a-SiO2 with a surface OH coverage of 4.1 per nm², reaction O-[C10H23Si]* + Ru(EtCp)2 → O-Ru(EtCp)* + [C10H23Si]EtCp (Ru(EtCp)2 = bis(ethylcyclopentadienyl)ruthenium) at a full inhibitor layer of (dimethylamino)dimethyl(octyl)silane (bound by SiMe2(nOct)(NMe2) + H* → SiC10H23* + C2H7N; 2.8 per nm²), 1.45 nm² cell, gas at 10 Pa by transition-state theory on rev-vdW-DF2//r²SCAN+rVV10 (remark: not checked against measurements; a structure isn't fully relaxed; from a constrained structure, not a true saddle; one patch of a glass that a learned potential made; the final products' energy is unknown; the slab has a lower form; with estimated vibrations) -> log10 of the site-normalised net rate (s⁻¹) at 150 °C, parallel reactions not considered -58.7, log10 of the site-normalised net rate (s⁻¹) at 250 °C, parallel reactions not considered -48.2, log10 of the site-normalised net rate (s⁻¹) at 350 °C, parallel reactions not considered -40.9
a-Al2O3 with a surface OH coverage of 7.2 per nm², reaction O-[C3H9Si]* + ZnEt2 → O-ZnEt* + [C3H9Si]Et (ZnEt2 = diethylzinc) at a full inhibitor layer of (dimethylamino)trimethylsilane (bound by SiMe3(NMe2) + H* → SiC3H9* + C2H7N; 2.7 per nm²), less one molecule per cell,, 1.11 nm² cell, gas at 10 Pa by transition-state theory on HSE06-D3(BJ)//r²SCAN+rVV10 (remark: not checked against measurements; one patch of a glass that a learned potential made; the slab has a lower form; with estimated vibrations) -> log10 of the site-normalised net rate (s⁻¹) at 150 °C, parallel reactions not considered -16.5, log10 of the site-normalised net rate (s⁻¹) at 250 °C, parallel reactions not considered -13.1, log10 of the site-normalised net rate (s⁻¹) at 350 °C, parallel reactions not considered -11.2
Cl-terminated monoclinic HfO2(-111) (2.3 terminal and 6.9 bridging Cl nm⁻²), reaction Cl* + Hf(NMe2)4 → NMe2* + HfCl(NMe2)3 (Hf(NMe2)4 = tetrakis(dimethylamido)hafnium), 1.31 nm² cell, gas at 10 Pa by transition-state theory on r²SCAN+rVV10 (remark: this method missed its lab check on sticking probabilities; a lower path may exist; includes the strain of a crowded layer) -> log10 of the site-normalised net rate (s⁻¹) at 150 °C, parallel reactions not considered -15.6, log10 of the site-normalised net rate (s⁻¹) at 250 °C, parallel reactions not considered -13.7, log10 of the site-normalised net rate (s⁻¹) at 350 °C, parallel reactions not considered -12.4, log10 of the site-normalised net rate (s⁻¹) at 450 °C, parallel reactions not considered -11.5
pristine W(110), reaction Si(OH)(OtBu)3 → Si(OtBu)3* + OH* (Si(OH)(OtBu)3 = tris(tert-butoxy)(hydroxy)silane) at a full inhibitor layer of (dimethylamino)trimethylsilane (bound by SiMe3(NMe2) → SiC5H14N* + ½ H2; 2.0 per nm²), 1.48 nm² cell, gas at 10 Pa by transition-state theory on optB88-vdW//r²SCAN+rVV10 (remark: not checked against measurements; a product has no bond to the surface, and might desorb; an unconfirmed saddle; its electronic state is in doubt; other bonds change too; with estimated vibrations) -> log10 of the site-normalised net rate (s⁻¹) at 150 °C, parallel reactions not considered -28.4, log10 of the site-normalised net rate (s⁻¹) at 250 °C, parallel reactions not considered -23.8, log10 of the site-normalised net rate (s⁻¹) at 350 °C, parallel reactions not considered -20.6